Computed values

* Au2Ca6Cu10Ga9Mg3 (space group P2, monoclinic), two solute atoms far from each other: DFT (r2SCAN) shortest Au–Au distance 5.877 Å
* AuIr13Rh2 (space group Pmma, orthorhombic), middle pair: DFT (r2SCAN) shortest Au–Au distance 3.846 Å
* Mn21Au2C6 (space group Cm), middle pair: DFT-PBEsol (remark: doubtful) shortest Au–Au distance 3.516 Å